Crystal & System & Functional & Remark & avg. bond length of H$_{2}$O bound to 2 cations (lower-E$_{vac}$ face) [angstrom] & Average Bader charge q(H$_{2}$O) at sites with 2 nearest-neighbour cations on the face of lower vacuum level [e] \\
\hline
vacuum-separated Hf$_{0.5}$Zr$_{0.5}$O$_{2}$ (001) slab containing 4 cation planes and constructed from the tetragonal structure (space group P42/nmc) & Miller indices referred to a 3.6 × 3.6 × 5.2 Å cell, alternating Hf and Zr planes, 2 H$_{2}$O adsorbed per 26 Å² cell on each surface & r2SCAN+rVV10 & not checked against measurements; it may have no barrier to the lower form; sensitive to the arrangement of H; only metastable & 2.38 & 0.00 \\
free-standing (01-11) film of 6 cation layers cut from hexagonal (P-3m1) La2O3 & indices based on a 3.9 × 3.9 × 6.1 Å unit cell, 2×1 supercell, coverage of 3 HCl per 55 Å² on each side & r2SCAN+rVV10 & not checked against measurements; sensitive to the arrangement of H & 2.69 & 0.00 \\